DFT results

Q: What does transition-state theory on rev-vdW-DF2//r2SCAN+rVV10 give for the reaction O-H* + Mo(cht)(CO)3 → O-Mo(CO)3(cht·H)* (Mo(cht)(CO)3 = tricarbonyl(cycloheptatriene)molybdenum) on methylated amorphous SiO2 (a model of SiOCH), with 2.8 Si-CH3 and 1.4 OH per nm² (1.45 nm² cell, gas at 10 Pa) (remark: this method missed its lab check on sticking probabilities; a lower path may exist; a structure isn't fully relaxed; one patch of a glass that a learned potential made; the slab may have a lower form)?
A: The Arrhenius activation energy at 250 °C, relative to the adsorbed state is 0.76 eV, the log10(k/s⁻¹) from the adsorbed state at 250 °C is 4.6, the log10 of the back-reaction rate constant in s⁻¹ at 250 °C is 7.5 and the log10(r_fwd / s⁻¹) per site at 250 °C, reverse reaction neglected is -3.9.